crystal	case	functional	shortest N–Ir bond length between adsorbate and surface [Å]	nitrogen–hydrogen bond length in the adsorbate [Å]
NH3 adsorbed on O-precovered Ir(111) with 7.8 O atoms per nm²	1.03 nm² cell	rev-vdW-DF2	2.15	1.03